{"compound": "monoclinic MgZnSi2O6", "space_group": "C2/c", "method": "DD-r2SCANH with spin-orbit coupling", "computed band-gap energy [eV]": 8.06}